First-principles data

Crystal	Symmetry	Case	Functional	Remark	⁴⁵Sc HFC principal component A<sub>ii</sub> (smallest by absolute value) [MHz]	⁴⁵Sc A-tensor principal component of intermediate magnitude [MHz]	Principal ⁴⁵Sc hyperfine coupling constant (largest in magnitude) [MHz]	⁴⁵Sc contact hyperfine coupling due to core spin polarization [MHz]
wurtzite GaN	P6<sub>3</sub>mc	scandium–vacancy complex (Sc<sub>Ga</sub>–V<sub>Ga</sub>), charge 0, spin 3/2, about Cs symmetry, nucleus: Sc with 4 N at 1.99 to 2.11 Å, part of the defect, 4.63 Å from the atom with the most spin	HSE06	transition-metal guests' couplings missed their lab check	-0.90	-1.07	1.34	0.20
wurtzite AlN	P63mc	Sc on Al's site next to Ti on Al's site, charge 0, spin 1/2, about Cs symmetry, nucleus: Sc with 4 N at 2.03 to 2.09 Å, part of the defect, 3.12 Å from the atom with the most spin	HSE06	transition-metal guests' couplings missed their lab check	-0.84	-6.99	-9.47	-4.24
monoclinic ZrO<sub>2</sub>	P2<sub>1</sub>/c	fluorine–scandium complex (F<sub>O</sub>–Sc<sub>Zr</sub>), charge +1, spin 1/2, on the O site with 3 Zr at a mean 2.09 Å, about C1 symmetry, nucleus: Sc with 6 O at 2.08 to 2.22 Å and 1 F at 2.19 Å, part of the defect, 2.16 Å from the atom with the most spin	HSE06	transition-metal guests' couplings missed their lab check	-11.5	-11.9	-12.6	1.02